DFT results

| Compound | Symmetry | Method | Bulk modulus [GPa] |
|---|---|---|---|
| Pt5Ag3 | R-3m | PET-MAD-S 1.6 (machine-learned potential) | 181 |
| TiRuAuSn | I-4m2 | DFT-PBEsol | 181 |
| CsSnGaCl6 | P312 | MACE-MPA-0+D3(BJ) (machine-learned potential) | 16 |
| MgRuO4 | Pnc2 | SevenNet-0 (machine-learned potential) | 105 |
| Ti2Ru3PtAl2 | I-4m2 | DFT-PBEsol | 229 |
| Sr4Zn3HgAs4 | P1 | MACE-MPA-0 (machine-learned potential) | 40 |
| NiAlSn | F-43m | PET-OMat-S (machine-learned potential) | 102 |
| Zr3NiN | Cmcm | PET-OMAD-S (machine-learned potential) | 147 |